When HMgSbSr [#156] is calculated with HSE06 hybrid DFT, the theoretical E_g (direct) is 2.87 eV, the ρ_calc is 4.16 g/cc and the formation energy with respect to competing phases is 24 meV/atom.

We ran r²SCAN+rVV10 on FO5RbRu2 [#8] and found that its theoretical E_g (direct) is 0.80 eV.

When Ca4Fe2O11Ti2 [#9] is calculated with r²SCAN+U, the magnetic moment per atom is 0.00 Bohr magnetons per atom.

When RbLuSe2 [R-3m] is calculated with GW (G0W0@r²SCAN), the theoretical band-gap energy is 3.55 eV.

We ran r2SCAN meta-GGA on CuLuSn [#194] and found that its mean atomic volume is 20.5 Å³/atom.

When PbSb2Te5Tl2 [#160] is calculated with r²SCAN+rVV10, the magnetic moment per atom is 0.00 Bohr magnetons per atom.

We ran r2SCAN meta-GGA on F3O3PSr2 [#1] and found that its formation enthalpy is -3.47 eV atom⁻¹.

When Li2MnF6 [I4122] is calculated with r2SCAN meta-GGA, the formation enthalpy is -2.83 eV atom⁻¹.

We ran r²SCAN+U on Ca2MnO3 [Fddd] and found that its largest site-resolved magnetic moment is 4.33 μB, its magnetisation μ_0M is 0.00 T and its E(lowest non-FM order) − E(FM) is -5 meV per magnetic atom.

We ran r²SCAN+U on Ni9O10 [C2/m] and found that its ρ_calc is 6.39 g/cc, its formation energy with respect to competing phases is 52 meV/atom and its Fermi-level density of states is 0.23 per eV per atom.

When Cl2SSe4 [#1] is calculated with r²SCAN+rVV10, the mean atomic volume is 27.2 Å³/atom.

We ran r2SCAN meta-GGA on Ba3OsON4 [I4/mcm] and found that its mean atomic volume is 18.3 Å³/atom.